First-principles data

[DFT-LDA] Li2CdSiSe2STe (space group Cm) (remark: doubtful: it includes the strain energy of another functional's geometry): ΔH_mix relative to Li2CdSiSe3Te (Cm) and Li2CdSiS3Te (Cm) = -3.921 meV per atom
[GAM] SrPtO3 (space group Cmcm): lowest q = 0 optical phonon frequency ν_opt (minus sign if imaginary) = 98.09 1/cm